PET-OMAD-S (machine-learned potential) run on In₅AlAsP₃Sb₂ (space group #6) finished: E_f = -0.16 eV/atom
MACE-MPA-0 (machine-learned potential) run on ordered Mg₀.₇₅Zn₀.₂₅O (space group #65) finished: E_f = -2.49 eV/atom
TPSS run on Cu₂InGaS₄ (space group #121) (remark: doubtful: it includes the strain energy of another functional's geometry) finished: E_f = -0.48 eV/atom
optB88-vdW run on Pd5SnTe2 (space group I4/mmm), sheet, 1 layer (remark: doubtful: it includes the strain energy of another functional's geometry) finished: E_f = -0.19 eV/atom
PET-MAD-S 1.6+D3(BJ) (machine-learned potential) run on In₃GaSe₂S₂ (space group #8) finished: E_f = -0.67 eV/atom
HSE run on W2Mo2Ru10AgIr (space group Imm2) finished: E_f = -0.04 eV/atom
r2SCAN+rVV10+SOC run on Pb₅S₃SeTe (space group #44) (remark: doubtful: it includes the strain energy of another functional's geometry) finished: E_f = -0.53 eV/atom
r2SCAN+SOC run on Sc4N2Te3 (space group Pnma) (remark: doubtful: it includes the strain energy of another functional's geometry) finished: E_f = -1.67 eV/atom
r²SCAN run on Pb₄Sn₂Te₅Se (space group #12) finished: E_f = -0.44 eV/atom
DFT-LDA run on Tl2ZnF4 (space group I4/mmm) finished: E_f = -2.10 eV/atom
DFT-LDA run on HMnCl₃ (space group #2) (remark: not the ground state; doubtful: it includes the strain energy of another functional's geometry) finished: E_f = -0.95 eV/atom
rev-vdW-DF2 run on AlGa3TeS2Se (space group Cm) finished: E_f = -0.61 eV/atom
AM05 run on Ca₂PbSnO₆ (space group #14) (remark: doubtful: it includes the strain energy of another functional's geometry) finished: E_f = -1.97 eV/atom
r2SCAN-L run on Ta₂NbMo₈ (space group #12) (remark: doubtful: it includes the strain energy of another functional's geometry) finished: E_f = -0.10 eV/atom
HSE run on Rb2ZrBr6 (space group Fm-3m) finished: E_f = -1.85 eV/atom
GGA-PBEsol run on BaGaGeSb₃ (space group #11) (remark: doubtful: it relaxed to a cell whose proportions differ from the given one's by over 8%) finished: E_f = -0.29 eV/atom